Calculated properties

optB88-vdW predicts that ordered Sn0.5Si0.5C (space group #115) has a volume per atom of 13.5 A^3/atom.
DFT-LDA gives O7SSi2Sn2 (space group #8) a volume per atom of 12.3 A^3/atom.
RPBE gives Fe4GeO8Zn (space group #216) an electronic DOS in a window of about ±0.4 eV centered on the Fermi energy of 0.416 states/eV per atom, a spin polarization around the Fermi energy of -76.72 % and a maximum spin magnetic moment on a single atom of 3.782 μB.
DFT (PBEsol) predicts that a neutral C-site vacancy (site 2 of 6) in C6Si5Sn (space group #156) (simulation box of 48 atoms) has an avg. 1NN radial relaxation around the defect (+ outward, − inward) of 0.044 Å and a displacement d_max of the most displaced host atom of 0.090 Å.
DFT (PBE) predicts that a neutral Cu interstitial defect in wurtzite boron monophosphide (simulation box of 36 atoms) (remark: doubtful) has a total spin magnetic moment of the cell of 0.175 μB and a maximum spin magnetic moment on a single atom of 0.019 μB.
r2SCAN meta-GGA gives the (100) surface of TaNiSi2 (space group Pmn21) (6.1 Å film) a workfunction of 4.50 eV.
PBE+D3(BJ) predicts that a sheet of MoSeTe (space group P63mc) (1 layer) has a mean nearest-neighbor separation of 2.600 Å, a z_max − z_min of the atomic positions of 3.499 Å and a cell length a of 3.392 Å.
DFT (PBEsol) gives a (110)-oriented slab of AlCuNi (thickness ≈ 12 Å, Ga substituted for the outermost Al) an electronic DOS in a window of about ±0.2 eV centered on the Fermi energy of 0.474 states/eV per atom.
PBEsol0 gives a (11-20)-oriented slab of AlBN2 (approximately 8 Å thick, {110} in cubic notation, with arsenic replacing the outermost aluminum) an ionization potential of 7.16 eV.
r2SCAN meta-GGA predicts that the (110) facet of chalcopyrite silver indium ditelluride (slab thickness = 9.3 Å) has a calculated E_g^dir of 1.276 eV. Measurements on bulk AgInTe2 (I-42d) find a smallest direct gap of 1.12 eV (300 K, absorption).
r2SCAN meta-GGA predicts that an Ag atom occupying a Pb lattice site in lead difluoride (space group #225) (substituted fraction x = 1/8) (remark: doubtful: it includes the strain energy of another functional's geometry) has a substitutional energy of 4.65 eV.
DFT (PBEsol) predicts that the (100) facet of MgO3Zn2 (space group #36) (slab thickness = 14.6 Å) has a mean nearest-neighbor separation of 1.941 Å, a film thickness t from the outermost nuclear positions of 12.97 Å and a separation of the closest pair of atoms of 1.862 Å.